At the r2SCAN+rVV10 level, the reaction Ge-O + HCl → Ge-Cl + H-O of one molecule with one Ge-O bond in non-crystalline GeO2 (pre-reaction complex at one 1.75 Å bond chosen for a low-energy transition state, attacked Ge bonded to 4 O, leaving O bonded to 2 Ge, Ge–O–Ge angle 128°) (remark: a learned potential made the glass) shows a distance between the attacked Ge and the leaving O of 1.75 angstrom, an internuclear distance r between the attacked germanium and the chlorine of the attacking molecule of 5.06 angstrom, a distance between the attacking molecule's chlorine and the transferring hydrogen of 1.29 angstrom and a d(O_leaving–H_transferred) of 4.60 angstrom.